DFT results

| crystal | space group | case | theory | remark | result |
|---|---|---|---|---|---|
| AuNiZn2 | Fm-3m | - | DFT-PBEsol | doubtful: the cell is unstable against strain in DFT | c11 145.6 GPa; c12 162.2 GPa; c44 73.92 GPa |
| Fe5Ni | P-3m1 | - | MACE-MPA-0 (machine-learned potential) | - | c11 179.8 GPa; c12 62.02 GPa; c13 37.19 GPa; c33 231.3 GPa; c44 25.63 GPa |
| omega-elemental tantalum | P6/mmm, #191 | - | PET-MAD-S 1.6 (machine-learned potential) | - | c11 284.7 GPa; c12 126.8 GPa; c13 103.5 GPa; c33 390.7 GPa; c44 -7.11 GPa |
| AgHgO | P4/mmm, #123 | - | SevenNet-0 (machine-learned potential) | - | c11 58.62 GPa; c12 60.23 GPa; c13 52.52 GPa; c33 199.9 GPa; c44 -7.92 GPa |
| AgTaN2 | R-3m, #166 | - | PET-OMAD-S (machine-learned potential) | - | c11 369.9 GPa; c12 132.2 GPa; c13 103.7 GPa; c33 196.6 GPa; c44 -49.29 GPa |
| NbCu | P-6m2, #187 | - | MACE-MPA-0 (machine-learned potential) | doubtful: the cell is unstable against strain in DFT | c11 149.9 GPa; c12 198.8 GPa; c13 76.81 GPa; c33 156.2 GPa; c44 20.64 GPa |
| PbZnSSe | P3m1 | - | PET-OMat-S (machine-learned potential) | - | c11 53.93 GPa; c12 25.05 GPa; c13 26.23 GPa; c33 55.68 GPa; c44 -14.81 GPa |
| ordered Cd0.5Zn0.5O | P-4m2, #115 | fixed MgZnO2 cell | DFT-PBE | - | c11 230.2 GPa; c12 209.0 GPa; c13 219.8 GPa; c33 197.6 GPa; c44 -38.50 GPa |
| RbMg2AsSe | I-4m2, #119 | - | PET-OMAD-S+D3(BJ) (machine-learned potential) | - | c11 39.51 GPa; c12 45.28 GPa; c13 14.79 GPa; c33 69.66 GPa; c44 -8.29 GPa |
| HfSi5N8 | I-4, #82 | - | PET-OMat-S+D3(BJ) (machine-learned potential) | - | c11 202.0 GPa; c12 335.6 GPa; c13 182.0 GPa; c33 255.6 GPa; c44 118.1 GPa |
| AgCuPdGe | F-43m, #216 | - | PET-MAD-S 1.6 (machine-learned potential) | - | c11 114.7 GPa; c12 121.4 GPa; c44 52.81 GPa |
| CsRbO | F-43m | - | SevenNet-l3i5 (machine-learned potential) | - | c11 52.08 GPa; c12 8.38 GPa; c44 -1.60 GPa |
| YBiGaN3 | P3m1 | - | PET-OMAD-S (machine-learned potential) | - | c11 168.4 GPa; c12 183.2 GPa; c13 81.08 GPa; c33 268.2 GPa; c44 39.29 GPa |
| CoMn2SnO6 | R3, #146 | - | MACE-MPA-0 (machine-learned potential) | - | c11 179.1 GPa; c12 209.4 GPa; c13 99.37 GPa; c33 206.3 GPa; c44 -93.65 GPa |
| In2HfMnSi2 | P-3m1, #164 | - | SevenNet-0 (machine-learned potential) | - | c11 119.0 GPa; c12 92.83 GPa; c13 57.19 GPa; c33 125.3 GPa; c44 3.01 GPa |
| Ni2Ga2N | P4/mmm | - | SevenNet-0 (machine-learned potential) | - | c11 283.8 GPa; c12 125.7 GPa; c13 102.1 GPa; c33 372.5 GPa; c44 -2.59 GPa |
| AlBNSb | R3m, #160 | - | PET-MAD-S 1.6 (machine-learned potential) | - | c11 114.5 GPa; c12 108.8 GPa; c13 17.73 GPa; c33 84.60 GPa; c44 -32.85 GPa |
| AuF | Fm-3m | - | DFT-PBEsol | doubtful: the cell is unstable against strain in DFT | c11 47.99 GPa; c12 119.0 GPa; c44 -23.00 GPa |
| W2CoGa | Fm-3m | - | PET-OMat-S (machine-learned potential) | - | c11 121.4 GPa; c12 294.4 GPa; c44 82.18 GPa |
| Na4Cd2CS2 | P4/mmm, #123 | - | DFT-PBE | doubtful: the cell is unstable against strain in DFT | c11 62.30 GPa; c12 41.44 GPa; c13 10.01 GPa; c33 39.41 GPa; c44 11.07 GPa |
| Mo3NbN4 | Pm-3m, #221 | - | DFT-PBE | - | c11 588.5 GPa; c12 192.9 GPa; c44 -2.90 GPa |
| Ti2RuFeO6 | R3, #146 | - | PET-OMat-S (machine-learned potential) | doubtful: it relaxed to a cell whose proportions differ from the given one's by over 8% | c11 142.1 GPa; c12 123.9 GPa; c13 106.6 GPa; c33 198.8 GPa; c44 15.56 GPa |
| Cs2Zn3N2Te | P6/mmm, #191 | - | MACE-MPA-0+D3(BJ) (machine-learned potential) | - | c11 65.67 GPa; c12 55.23 GPa; c13 0.88 GPa; c33 48.68 GPa; c44 -6.71 GPa |
| In2NiAg | F-43m | - | DFT-PBEsol | doubtful: the cell is unstable against strain in DFT | c11 81.74 GPa; c12 115.1 GPa; c44 34.55 GPa |
| AuAg2Cd | Fm-3m, #225 | - | MACE-MPA-0 (machine-learned potential) | - | c11 81.23 GPa; c12 89.96 GPa; c44 50.61 GPa |
| LiBTe2 | P3m1 | - | SevenNet-l3i5 (machine-learned potential) | doubtful: the cell is unstable against strain in DFT | c11 34.05 GPa; c12 45.38 GPa; c13 13.31 GPa; c33 48.40 GPa; c44 10.43 GPa |
| KScNb2O6 | P4/mmm | - | MACE-MPA-0 (machine-learned potential) | - | c11 327.9 GPa; c12 106.6 GPa; c13 94.67 GPa; c33 376.0 GPa; c44 -163.1 GPa |
| TaWGe2 | P4/mmm, #123 | - | MACE-MPA-0 (machine-learned potential) | - | c11 169.6 GPa; c12 186.2 GPa; c13 44.25 GPa; c33 368.8 GPa; c44 10.07 GPa |
| SnO2 (tin(IV) oxide) | P4_2/nmc, #137 | - | PET-OMat-S (machine-learned potential) | doubtful: the cell is unstable against strain in DFT | c11 229.3 GPa; c12 237.0 GPa; c13 68.49 GPa; c33 165.3 GPa; c44 -23.90 GPa |
| face-centered cubic wolfram | - | - | DFT-r2SCAN | doubtful: the cell is unstable against strain in DFT | c11 19.33 GPa; c12 437.2 GPa; c44 -199.9 GPa |
| MgAgZnSb | F-43m, #216 | - | SevenNet-l3i5 (machine-learned potential) | - | c11 41.81 GPa; c12 60.00 GPa; c44 -14.59 GPa |
| CeZnCuO4 | I4mm | - | SevenNet-0 (machine-learned potential) | - | c11 217.4 GPa; c12 127.7 GPa; c13 -4.16 GPa; c33 78.21 GPa; c44 -36.57 GPa |